Computed values

Calculations on ZnIn2GeP4 [I-42m] with HISS yield a computed band gap by HISS of 2.06 eV and a computed excess of the least direct gap over the band gap by HISS of 0.08 eV. Calculations on ordered Mg0.6Zn0.4O [I4/mmm] with HISS yield a computed band gap by HISS of 5.13 eV and a computed excess of the least direct gap over the band gap by HISS of 0.92 eV. Calculations on Y2Zn6Th2O6S7 [P-4m2] with HISS yield a computed band gap by HISS of 3.97 eV and a computed excess of the least direct gap over the band gap by HISS of 0.03 eV. Calculations on ZnBe4S5 [P21] with HISS yield a computed band gap by HISS of 5.06 eV and a computed excess of the least direct gap over the band gap by HISS of 0.33 eV. With HISS, we obtain for Mg7Zn5O12 [P4/mmm] a computed band gap by HISS of 4.79 eV and a computed excess of the least direct gap over the band gap by HISS of 1.26 eV. With HISS, we obtain for ZnIn2SiP4 [I-4] a computed band gap by HISS of 2.34 eV and a computed excess of the least direct gap over the band gap by HISS of 0.00 eV. Calculations on AuGe16F31 [P1] with HISS yield a computed band gap by HISS of 3.41 eV.